crystal, symmetry, case, functional, result
RbK2IrH6, Fm-3m, "neutral H vacancy, 30-atom cell", DFT-r2SCAN, net spin moment of the cell 1 μB; largest spin moment on one atom 0.335 μB
V₈AlGe₂, C2/m, "(100) slab, 10.8 Å thick film", HISS, density of states within about 0.2 eV of the Fermi level 0.330 states/eV per atom
Mg₆In₂Ga, Immm, -, MACE-MPA-0 (machine-learned potential), transverse speed of sound in a polycrystal 1.864 km/s; elastic Debye temperature 221.2 K
MgZrCo, Cmcm, "(110) slab, 12.4 Å thick film", DFT-r2SCAN, surface energy 1.70 J/m2